| Formula | Space group | System | Method | CBM depth below vacuum [eV] |
|---|---|---|---|---|
| monoclinic Pb₃CdSeTe₃(010) surface | Cm | 11.0 Å film | DFT (r2SCAN) | 3.94 |
| hexagonal thallium bromide(112̄0) surface | P6₃/mmc | 11.2 Å film | DFT (PBEsol) | 3.14 |